Computed values

Within RPBE ΔSCF on r2SCAN+rVV10 geometries, a surface Al atom (bonded to 9 Al, and to O of the adsorbate; level with the adsorbate-free surface's top heavy atom; one of 3 alike) beside intact adsorbed OH on pristine Al(111) (coverage 0.91 per nm²) (remark: its lab check passed, but had no case like this) is found to have a BE(Al 2p3/2) relative to the Fermi edge with single-line experimental calibration of 73.16 eV and an Al 2p3/2 core-level shift with respect to the substrate line of 0.52 eV.

Within r2SCAN ΔSCF on r2SCAN+rVV10 geometries, a surface Al atom (bonded to 6 Ru and 2 Al, and to F of the adsorbate; 0.1 Å above the adsorbate-free surface's top heavy atom; one of 2 alike) beside intact adsorbed MoF6 on pristine RuAl (110) facet (coverage 1.00 per nm²) (remark: its lab check passed, but had no case like this; partly dissociated, with a bond stretched by over 18%; its calibration, in a metal, may not carry over; at best metastable, as a reacted form is lower) is found to have a BE(Al 2p3/2) relative to the Fermi edge with single-line experimental calibration of 72.39 eV.

A surface Al atom (bonded to 3 O, and to N of the adsorbate; 0.4 Å above the adsorbate-free surface's top heavy atom) beside reacted trisilylamine (split into H8NSi3 (on Al and O) and H (on Al)) on bare α-Al2O3(0001) (coverage 0.73 per nm²) was studied in PBEsol ΔSCF on r2SCAN+rVV10 geometries (remark: its lab check passed, but had no case like this; its calibration, in a metal, may not carry over; other products may be lower), where its Al 2p3/2 core ionization energy (relative to the vacuum level of the surface with no adsorbate, calibrated using one experimental peak) equals 78.39 eV.

An Al atom (bonded to 3 O) of gaseous triethoxoaluminium (Al(OEt)3) (isolated molecule) was studied in HSE06 ΔSCF on r2SCAN+rVV10 geometries (remark: its lab check passed, but lacked some of these elements; its calibration, in a metal, may not carry over), where its Al 2p3/2 core ionization energy (vacuum-level reference, calibrated using one measured peak) equals 80.05 eV.

An Al atom (bonded to O and 2 C, and to O of the surface) of intact adsorbed AlMe2(OiPr) on Ru(0001)-(2×2) with 0.25 ML of O in hcp sites (coverage 0.99 per nm²) was studied in RPBE ΔSCF on r2SCAN+rVV10 geometries (remark: its lab check passed, but had no case like this; its calibration, in a metal, may not carry over), where its BE(Al 2p3/2) relative to the Fermi edge with single-line experimental calibration equals 72.67 eV.

Within PBEsol ΔSCF on r2SCAN+rVV10 geometries, an Al atom (in C9H23Al2O2; bonded to 2 O and C, and to O of the surface) of the adsorbed product of the step O-SiMe3* + [AlMe2(OiPr)]2 → O-Al2Me3(OiPr)2* + SiMe4 (earlier: SiMe3(NMe2) binds at O-H and loses NMe2 as HNMe2) on (101) surface of α-cristobalite SiO₂ with a single-silanol density of 4.9 nm⁻² (coverage 0.61 per nm²) (remark: its lab check passed, but had no case like this; its calibration, in a metal, may not carry over; the product may have lower forms) is found to have an Al 2p3/2 core ionization energy (relative to the vacuum level of the surface with no adsorbate, calibrated using one experimental peak) of 79.34 eV.

Within r2SCAN ΔSCF on r2SCAN+rVV10 geometries, a surface Al atom (bonded to 6 Ni and 2 Al, and to Cl of the adsorbate; 0.2 Å above the adsorbate-free surface's top heavy atom; one of 4 alike) beside intact adsorbed WCl5 on pristine NiAl (110) facet (coverage 1.08 per nm²) (remark: its lab check passed, but had no case like this; its calibration, in a metal, may not carry over; may include a change of magnetic state) is found to have a BE(Al 2p3/2) relative to the Fermi edge with single-line experimental calibration of 72.87 eV.

Within PBEsol ΔSCF on r2SCAN+rVV10 geometries, a surface Al atom (bonded to 3 N, and to C of the adsorbate; 0.1 Å above the adsorbate-free surface's top heavy atom) beside reacted AlMe3 (split into C2H6Al (on Al and N) and CH3 (on Al)) on bare AlN(10-10) (coverage 1.08 per nm²) (remark: its lab check passed, but had no case like this; its calibration, in a metal, may not carry over; other products may be lower) is found to have an Al 2p3/2 core ionization energy (relative to the vacuum level of the surface with no adsorbate, calibrated using one experimental peak) of 77.41 eV.

An Al atom (bonded to 3 C) of gaseous tris(tert-butyl)aluminium (Al(tBu)3) (isolated molecule) was studied in RPBE ΔSCF on r2SCAN+rVV10 geometries (remark: its lab check passed, but lacked some of these elements; its calibration, in a metal, may not carry over), where its Al 2p3/2 core ionization energy (vacuum-level reference, calibrated using one measured peak) equals 78.65 eV.

Within PBEsol ΔSCF on r2SCAN+rVV10 geometries, an Al atom (bonded to 3 C) of gaseous triisopropylaluminium (Al(iPr)3) (isolated molecule) (remark: its lab check passed, but lacked some of these elements; its calibration, in a metal, may not carry over) is found to have an Al 2p3/2 core ionization energy (vacuum-level reference, calibrated using one measured peak) of 78.64 eV.

An Al atom (in AlCl2; bonded to 2 Cl, and to Si of the surface) of reacted AlMeCl2 (split into AlCl2 (on Si) and CH3 (on Si)) on clean (100) surface of silicon with p(2×2) ordering of buckled dimers (coverage 0.85 per nm²) was studied in PBEsol ΔSCF on r2SCAN+rVV10 geometries (remark: its lab check passed, but had no case like this; its calibration, in a metal, may not carry over; other products may be lower), where its Al 2p3/2 core ionization energy (relative to the vacuum level of the surface with no adsorbate, calibrated using one experimental peak) equals 79.49 eV.